Calculated properties

At the r2SCAN on r2SCAN+rVV10 geometries level, a surface Hf atom (bonded to 4 O, and to N of the adsorbate; 1.0 Å below the adsorbate-free surface's top heavy atom) beside reacted SiH(NMe2)3 (split into C4H13N2Si (on Hf and O) and C2H6N (on Hf)) on bare monoclinic HfO2(001) (coverage 0.95 per nm²) (remark: the surface is metastable, as it has a lower form; other products may be lower) shows a Bader charge of Hf (ground state) of 2.53 e and a Bader charge of Hf (with the core hole, counting its charge) of 2.62 e.